Simulation summary

Bi-doped 4H-SiC (P6₃mc, 3.0×10²¹ cm⁻³, 6.25% of C sites substituted), ordered array of neutral impurities on hexagonal (h) sites, 4 nearest-neighbor Si, pure host's r2SCAN lattice, local symmetry 3m, spin-orbit coupling neglected by r²SCAN (remark: not checked against measurements; another form is close in energy, and other methods may prefer it; the valence band edge is ill-defined) => shift on doping of the lowest level into which the valence band edge splits (majority spin) -0.390 eV, spectral weight of the lowest level into which the valence band edge splits (majority spin) 67 %, shift on doping of the second-lowest level into which the valence band edge splits (majority spin) 2.197 eV, spectral weight of the second-lowest level into which the valence band edge splits (majority spin) 18 %
Ga-site-doped GaN (P63mc, [Cd]/([Cd]+[Ga]) = 6.25%, N_Cd = 2.7×10²¹ cm⁻³), neutral dopants on a regular lattice, r2SCAN cell of the dopant-free crystal, SOC off by r²SCAN (remark: not checked against measurements; its carriers are neither clearly free nor bound; the valence band edge is ill-defined) => shift on doping of the lowest level into which the valence band edge splits (minority spin) -0.175 eV, spectral weight of the lowest level into which the valence band edge splits (minority spin) 55 %, shift on doping of the second-lowest level into which the valence band edge splits (minority spin) 0.624 eV, spectral weight of the second-lowest level into which the valence band edge splits (minority spin) 37 %
ZnO (P63mc) with Sn on 1.39% of the Zn sites (5.9×10²⁰ cm⁻³), periodic array of neutral dopants, at the undoped r2SCAN lattice, no spin-orbit coupling by LAK on r2SCAN geometries (remark: not checked against measurements; its carriers are neither clearly free nor bound) => shift on doping of the lowest level into which the valence band edge splits -0.250 eV, spectral weight of the lowest level into which the valence band edge splits 7 %, shift on doping of the second-lowest level into which the valence band edge splits 0.004 eV, spectral weight of the second-lowest level into which the valence band edge splits 89 %
3C-SiC (F-43m) with Sn on 3.7% of the C sites (1.8×10²¹ cm⁻³), periodic array of neutral dopants, at the undoped r2SCAN lattice, no spin-orbit coupling by r²SCAN (remark: not checked against measurements; the valence band edge is ill-defined) => shift on doping of the lowest level into which the valence band edge splits -0.283 eV, spectral weight of the lowest level into which the valence band edge splits 74 %, shift on doping of the second-lowest level into which the valence band edge splits 1.462 eV, spectral weight of the second-lowest level into which the valence band edge splits 19 %
monoclinic β polymorph of Ga2O3 (C2/m) with O-site I doping (site fraction 2.78%, dopant density 1.6×10²¹/cm³), periodic array of neutral dopants, site beside 3 Ga (1 of them tetrahedral), at the undoped r2SCAN lattice, no spin-orbit coupling by TASK on r2SCAN geometries (remark: not checked against measurements; forms that distort the whole host were lower; the valence band edge is ill-defined) => shift on doping of the lowest level into which the valence band edge splits -0.157 eV, spectral weight of the lowest level into which the valence band edge splits 53 %, shift on doping of the second-lowest level into which the valence band edge splits -0.047 eV, spectral weight of the second-lowest level into which the valence band edge splits 14 %, shift on doping of the third-lowest level into which the valence band edge splits 0.869 eV, spectral weight of the third-lowest level into which the valence band edge splits 17 %
InP (F-43m) with Ge on 1.56% of the P sites (3.1×10²⁰ cm⁻³), periodic array of neutral dopants, at the undoped r2SCAN+rVV10 lattice, no spin-orbit coupling by LAK on r2SCAN geometries (remark: not checked against measurements; its carriers are neither clearly free nor bound; the valence band edge is ill-defined) => shift on doping of the lowest level into which the valence band edge splits (minority spin) -0.200 eV, spectral weight of the lowest level into which the valence band edge splits (minority spin) 32 %, shift on doping of the second-lowest level into which the valence band edge splits (minority spin) 0.161 eV, spectral weight of the second-lowest level into which the valence band edge splits (minority spin) 67 %
ZnO in the P63mc structure containing 5.9×10²⁰ germanium impurities per cubic centimeter on 1.39% of the zinc lattice positions, neutral dopants on a regular lattice, r2SCAN cell of the dopant-free crystal, SOC off by TASK on r2SCAN geometries (remark: not checked against measurements) => shift on doping of the lowest level into which the valence band edge splits -0.299 eV, spectral weight of the lowest level into which the valence band edge splits 15 %, shift on doping of the second-lowest level into which the valence band edge splits 0.036 eV, spectral weight of the second-lowest level into which the valence band edge splits 79 %
Sn-doped 4H-SiC (P6₃mc, 0.781% of C sites substituted, 3.8×10²⁰ cm⁻³), ordered array of neutral impurities on hexagonal (h) sites, 4 nearest-neighbor Si, pure host's r2SCAN lattice, local symmetry 3m, spin-orbit coupling neglected by LAK on r2SCAN geometries (remark: not checked against measurements; another form is close in energy, and other methods may prefer it) => shift on doping of the lowest level into which the valence band edge splits -0.056 eV, spectral weight of the lowest level into which the valence band edge splits 86 %, shift on doping of the second-lowest level into which the valence band edge splits 1.022 eV, spectral weight of the second-lowest level into which the valence band edge splits 8 %
Bi-doped 4H-SiC (P6₃mc, 3.0×10²¹ cm⁻³, 6.25% of Si sites substituted), dopants: neutral and periodic, site: quasi-cubic, neighbors: 4 C, lattice: undoped r2SCAN, site symmetry: 3m, SOC: off by TASK on r2SCAN geometries (remark: not checked against measurements; another form is close in energy, and other methods may prefer it; its carriers are neither clearly free nor bound) => shift on doping of the lowest level into which the valence band edge splits -0.524 eV, spectral weight of the lowest level into which the valence band edge splits 8 %, shift on doping of the second-lowest level into which the valence band edge splits -0.017 eV, spectral weight of the second-lowest level into which the valence band edge splits 83 %
Al-doped 3C-SiC (F-43m, 4.5×10²⁰ cm⁻³, 0.926% of Si sites substituted), neutral dopants on a regular lattice, r2SCAN cell of the dopant-free crystal, SOC off by LAK on r2SCAN geometries (remark: not checked against measurements) => shift on doping of the lowest level into which the valence band edge splits -0.240 eV, spectral weight of the lowest level into which the valence band edge splits 8 %, shift on doping of the second-lowest level into which the valence band edge splits 0.050 eV, spectral weight of the second-lowest level into which the valence band edge splits 91 %
Ga-doped 4H-SiC (P6₃mc, 3.0×10²¹ cm⁻³, 6.25% of Si sites substituted), ordered array of neutral impurities on hexagonal (h) sites, 4 nearest-neighbor C, pure host's r2SCAN lattice, local symmetry 3m, spin-orbit coupling neglected by LAK on r2SCAN geometries (remark: not checked against measurements; another form is close in energy, and other methods may prefer it; its carriers are neither clearly free nor bound; the valence band edge is ill-defined) => shift on doping of the lowest level into which the valence band edge splits -0.331 eV, spectral weight of the lowest level into which the valence band edge splits 34 %, shift on doping of the second-lowest level into which the valence band edge splits 0.373 eV, spectral weight of the second-lowest level into which the valence band edge splits 62 %
monoclinic β polymorph of Ga2O3 (C2/m) with O-site S doping (site fraction 5.56%, dopant density 3.2×10²¹/cm³), periodic array of neutral dopants, site beside 3 Ga (1 of them tetrahedral), at the undoped r2SCAN lattice, no spin-orbit coupling by r²SCAN (remark: not checked against measurements; the valence band edge is ill-defined) => shift on doping of the lowest level into which the valence band edge splits -0.252 eV, spectral weight of the lowest level into which the valence band edge splits 40 %, shift on doping of the second-lowest level into which the valence band edge splits -0.177 eV, spectral weight of the second-lowest level into which the valence band edge splits 9 %, shift on doping of the third-lowest level into which the valence band edge splits 0.650 eV, spectral weight of the third-lowest level into which the valence band edge splits 37 %
F-43m 3C-SiC with Sn impurities filling 6.25% of the C sites (N_Sn = 3.0×10²¹ cm⁻³), neutral dopants on a regular lattice, r2SCAN cell of the dopant-free crystal, SOC off by HSE06 on r2SCAN geometries (remark: not checked against measurements; the valence band edge is ill-defined) => shift on doping of the lowest level into which the valence band edge splits -0.642 eV, spectral weight of the lowest level into which the valence band edge splits 58 %, shift on doping of the second-lowest level into which the valence band edge splits 1.255 eV, spectral weight of the second-lowest level into which the valence band edge splits 35 %
4H-SiC (P63mc) with Al on 2.78% of the Si sites (1.3×10²¹ cm⁻³), periodic array of neutral dopants, site beside 4 C (hexagonal), at the undoped r2SCAN lattice, site symmetry 3m, no spin-orbit coupling by HSE06 on r2SCAN geometries (remark: not checked against measurements; another form is close in energy, and other methods may prefer it) => shift on doping of the lowest level into which the valence band edge splits -0.411 eV, spectral weight of the lowest level into which the valence band edge splits 10 %, shift on doping of the second-lowest level into which the valence band edge splits 0.184 eV, spectral weight of the second-lowest level into which the valence band edge splits 89 %
N-site-doped GaN (P63mc, [Si]/([Si]+[N]) = 6.25%, N_Si = 2.7×10²¹ cm⁻³), neutral dopants on a regular lattice, r2SCAN cell of the dopant-free crystal, SOC off by HSE06 on r2SCAN geometries (remark: not checked against measurements; the valence band edge is ill-defined) => shift on doping of the lowest level into which the valence band edge splits (majority spin) -0.164 eV, spectral weight of the lowest level into which the valence band edge splits (majority spin) 65 %, shift on doping of the second-lowest level into which the valence band edge splits (majority spin) 1.880 eV, spectral weight of the second-lowest level into which the valence band edge splits (majority spin) 20 %
2H-WSe2 (P63/mmc) with Nb on 12.5% of the W sites (2.0×10²¹ cm⁻³), bulk layered crystal, periodic array of neutral dopants, at the undoped r2SCAN+rVV10 lattice, no spin-orbit coupling by HSE06 on r2SCAN+rVV10 geometries (remark: not checked against measurements) => shift on doping of the lowest level into which the valence band edge splits (minority spin) -0.877 eV, spectral weight of the lowest level into which the valence band edge splits (minority spin) 7 %, shift on doping of the second-lowest level into which the valence band edge splits (minority spin) 0.350 eV, spectral weight of the second-lowest level into which the valence band edge splits (minority spin) 92 %